{"compound": "TiNbTa8Mo2", "space_group": "P-1", "method": "DFT-LDA", "remark": "doubtful: it includes the strain energy of another functional's geometry", "energy relative to the composition-weighted average of NbTa4Mo and TiTa4Mo in their C2/m forms [meV atom⁻¹]": 1.684}